Computed values

Calculations on the gas-phase reaction Ga(NMe2)3 → Ga(NMe2)2 + NMe2 with PBE0-D3(BJ) (remark: not checked against measurements) yield a BDE at 298 K of 293.3 kJ/mol and an entropy of reaction at 298 K and 1 bar of 204 J/(mol K).
Calculations on MoSi2-type Hf₂Cu with PBEsol + Boltzmann transport with electron-phonon scattering (remark: the same calculation in r2SCAN missed its lab check on Hall coefficients for a constant mean free path) yield an ordinary Hall coefficient R_0 at 295 K in a weak field parallel to a (negative for electron-like carriers) of 2.06 ×10⁻¹⁰ m³/C, a R_H (ordinary, B → 0, B ∥ c, T = 295 K, negative if electron-like) of 0.762 ×10⁻¹⁰ m³/C, an ordinary Hall effect (OHE) coefficient averaged over orientations at 295 K (weak field, negative for electrons) of 1.63 ×10⁻¹⁰ m³/C and a phonon-limited μ_H at 295 K (from directional averages) of 6.7 cm²/Vs.
With rev-vdW-DF2//r²SCAN+rVV10, we obtain for the reaction MoCl5 → MoCl4* + Cl* at a full inhibitor layer of CF3COOH (bound by CF3COOH → C2OF3* + O* + ½ H2; 3.4 per nm²) on W (110), bare (A = 1.48 nm² per cell) (remark: not checked against measurements; from a constrained structure, not a true saddle) an apparent barrier (transition state vs. separated reactants) of -0.59 eV and a change in transition-state energy on inhibition, inhibited minus uninhibited, most favourable site on each surface of 5.55 eV.
With HSE06 hybrid DFT, we obtain for Ga substituting for Mo in free-standing monolayer 2H-MoS₂ (remark: such values missed their lab check) an ε(1+/0) − E_v of 0.11 eV, an E_c − ε(1+/0) of 2.12 eV, a vacuum-referenced (+1/0) charge transition level of -6.27 eV, an ε(0/1-) − E_v of 1.33 eV, an E_c − ε(0/1-) of 0.89 eV and a vacuum-referenced (0/-1) charge transition level of -5.04 eV.
With r²SCAN+rVV10, we obtain for a free-standing (101) film of 5 cation layers cut from tetragonal (P42/nmc) ZrO2 (indexed on a 3.6 × 3.6 × 5.2 Å cell, with 2 × (O replaced by NH) on each face per 45 Å² cell) (remark: not checked against measurements) a surface energy per unit area (mean of both faces, relative to the crystal and free NH3 and H2O at 0 K) of 2.18 J/m², a relative energy (references: monoclinic P21/c bulk, free NH₃ and free H₂O, 0 K) of 680.0 meV per cation, an E_rel of the parent crystal (reference: bulk monoclinic P21/c) of 60.9 meV per cation and a formation energy per NH replacing one O of the pristine slab, using NH₃ and producing H₂O (negative if favorable) of 1.022 eV.
Calculations on adsorbed MoOCl₄ on tetragonal MoSi₂(112) (Si termination, 12.1 O/nm² preadsorbed) (in-plane cell area 1.24 nm²) with rev-vdW-DF2 (remark: this method missed its lab check on clean surfaces; the surface itself rearranges; an adsorbed state may be short-lived; it may split as it lands; the layer has a lower arrangement that the search missed; may include a further rebuilding of the surface; it binds differently on the clean surface) yield a change in adsorption energy relative to the clean surface (positive = weaker binding) of 1.07 eV.
With rev-vdW-DF2, we obtain for the reaction Mo(C6H6)(CO)3(g) + O3(g) → Mo(s) + C6H6(g) + 3 CO2(g) (remark: this method missed its lab check, putting depositions too far uphill) a ΔE_el for the reaction of -8.56 eV, a free energy of reaction, ΔG_r, at 200 °C and a partial pressure of 1 bar for each gas of -9.63 eV, a free energy of reaction, ΔG_r, at 300 °C and a partial pressure of 1 bar for each gas of -9.87 eV and a free energy of reaction, ΔG_r, at 400 °C and a partial pressure of 1 bar for each gas of -10.09 eV.
Calculations on an adlayer of acac on Si-terminated NiSi2(111) (1.15 nm² cell, acac: acetylacetonate) with rev-vdW-DF2 yield a surface work function at 0.9 adsorbates/nm² of 3.65 eV, an average Bader charge per adsorbate at a coverage of 0.9 nm⁻² of -1.06 e, a surface work function at 1.7 adsorbates/nm² of 3.21 eV, an average Bader charge per adsorbate at a coverage of 1.7 nm⁻² of -1.16 e, a surface work function at 2.6 adsorbates/nm² of 2.93 eV and an average Bader charge per adsorbate at a coverage of 2.6 nm⁻² of -1.19 e.
Calculations on a bilayer of WSSe (S-W-Se from the bottom) on MoSSe (S-Mo-Se from the bottom) midway between AbA BaB and AbA CbC stacking (sites labeled bottom to top, uppercase for anions and lowercase for cations, strained to the same lattice parameter) with HSE06-D3(BJ) on r²SCAN+rVV10 geometries (remark: not checked against measurements; sensitive to the layer spacing, which this method didn't relax) yield a total energy referenced to the AbA BaB-stacked structure of 34.95 meV per unit cell.
Calculations on an O atom (bonded to 2 In and 2 Ga at 1.87 to 2.41 Å) in amorphous In-Ga oxide (In:Ga = 1:2) (defect-free, quenched sample 2) with HSE06 on r²SCAN geometries (remark: such values missed their lab check; a learned potential made the glass) yield an oxygen-17 quadrupolar coupling C_Q of -2.49 MHz.
Calculations on Ta2N in P-31m (r2SCAN structure) with r2SCAN meta-GGA yield a mean Fermi velocity v_F of 5.47 ×10⁵ m/s.
With r²SCAN+rVV10, we obtain for a top Y atom (originally bonded to 3 O and 3 F) carrying 3 hfac (the surface has 3 F fewer) on fluorinated (111)-oriented slab of bixbyite Y₂O₃ with 3.1 × 10¹⁴ fluorine atoms per cm² (surface area of 1.94 nm² per cell) (remark: a state may be metastable) a Bader net atomic charge (NAC) of Y of 2.19 e, a total Bader charge of the ligands of -2.75 e, an outward displacement of the Y atom of 0.23 Å, a minimum Y-surface bond length of 2.13 Å and a CN of Y to the surface (remaining bonds, excluding ligands) of 3.
With PBE0-D3(BJ)//ωB97X-D3(BJ), we obtain for the gas-phase dissociative electron attachment e⁻ + HfF(NMe2) → HfF⁻ + NMe2 (remark: not checked against measurements) a 0 K thermochemical threshold energy of 3.60 eV.
Calculations on the Mn + Cd system (two neutral atoms in free space) (best candidate found for the electronic ground state) with scalar-relativistic r²SCAN yield an energy of the next electron configuration found above the lowest at 1.6 Å separation of 0.34 eV, an energy of the next electron configuration found above the lowest at 1.8 Å separation of 0.48 eV, an energy of the next electron configuration found above the lowest at 2 Å separation of 0.33 eV, an energy of the next electron configuration found above the lowest at 2.2 Å separation of 0.13 eV, an energy of the next electron configuration found above the lowest at 2.4 Å separation of 0.10 eV and an energy of the next electron configuration found above the lowest at 2.6 Å separation of 0.34 eV.
With DFT-LDA, we obtain for cation–anion co-doped tetragonal ZrO₂ (P42/nmc) with Gd on 3.12% of cation sites and F on 1.56% of anion sites (no applied stress, one SQS realization with cell contents Zr₃₁GdO₆₃F) (remark: not checked against measurements) a shortest cell edge in the pseudocubic setting of 5.043 Å, an intermediate pseudocubic lattice parameter of 5.043 Å and a length of the longest pseudocubic cell edge of 5.121 Å.
Calculations on the reaction Si* + F* + CH3OH(g) → Si(OCH3)* + HF(g) at a top Si atom (originally bonded to 3 N and 1 F) on β-Si3N4(0001) with 6.0 F and 6.0 NH per nm² (1.50 nm² cell) with RPBE//r²SCAN+rVV10 (remark: not checked against measurements) yield a reaction energy of ligand uptake of 0.68 eV.
With r²SCAN + T-matrix and Boltzmann transport, we obtain for the Mg_{In} defect in bixbyite In₂O₃ in Ia3̄ (1 × 10²⁰ cm⁻³ defects in the -1 charge state on C2 indium sites, relaxation time approximation at 300 K, excluding phonon scattering by free carriers) (remark: this method missed its lab check on dopants that give free carriers; the defect's scattering is probably a little low) an upper cutoff frequency for 50% of the cumulative phonon thermal conductivity of 1.5 THz and a phonon MFP Λ at κ_cum/κ_L = 50% of 120 nm.
With DLPNO-CCSD(T)/CBS//B3LYP-D4 plus ωB97M-V/SMD solvation with no outer waters, we obtain for aqueous F⁻ association ([NbF₅(H₂O)₂] + F⁻ = [NbF₆]⁻ + 2 H₂O) (remark: the same calculation in ωB97M-V/SMD missed its lab check; the method's mean absolute error on like measurements is 9.5 log units) a log10 K_assoc at T = 25 °C of 28.2.
With r2SCAN meta-GGA, we obtain for hcp Ru Σ7 (0001) twist grain boundary containing Co (one impurity atom per 1.33 nm²) (remark: this method missed its lab check) a segregation energy at the most stable site, relative to a substitutional site in bulk Ru (negative = favorable segregation) of -0.33 eV.
Calculations on Ni in the symmetric tilt Σ3(112)/[11̄0] GB of fcc Cu (one impurity atom per 0.63 nm²) with r2SCAN meta-GGA (remark: this method missed its lab check) yield a segregation energy at the most stable site, relative to a substitutional site in bulk Cu (negative = favorable segregation) of -0.02 eV.
With r²SCAN+rVV10, we obtain for one Ar atom in amorphous Nb2O5 (at one cell's bottleneck, in a ring of 6 Nb and 6 O atoms, centred 1.82 Å from the nearest atom of the undisturbed glass, closest contact Ar to O 2.63 Å) (remark: a learned potential made the glass; bonds of the glass change; the top is approximate, as no saddle converged) a jump length across the barrier of 5.3 Å, a largest net atomic displacement in the glass network on barrier crossing of 0.5 Å, a hopping barrier for that one jump from its shallower minimum, using coarser settings of 1.47 eV and an E_TS − E(deeper site) for that single hop at coarser settings of 1.72 eV.
With ωB97X-D3(BJ), we obtain for the reaction of ZrCl₄ with SiHCl₃ to form Zr(SiCl₃)Cl₃ and HCl in the gas phase a ΔS_rxn at 298 K and 1 bar of -2.0 J/(mol K) and a zero-point vibrational energy contribution to the heat of reaction of -7.2 kJ/mol.
Calculations on the gas-phase dissociative ionization e⁻ + SiMe(OEt)2 → SiMe(OEt) + OEt⁺ (rearranged) + 2 e⁻ with CCSD(T)//ωB97X-D3(BJ) (remark: not checked against measurements) yield a 0 K thermochemical threshold energy of 9.66 eV.
Calculations on the Ru_{Ge} defect in argutite (GeO₂) (lowest formation energy configuration for each q) with DD-r²SCAN (remark: not checked against measurements) yield an ε(1+/0) − E_v of 1.45 eV, a d(E_T − E_V)/dp, +1/0 level of -1 meV/GPa and a shift per unit pressure of the (+1/0) trap depth measured from the conduction band edge, E_C − E_T of 53 meV/GPa.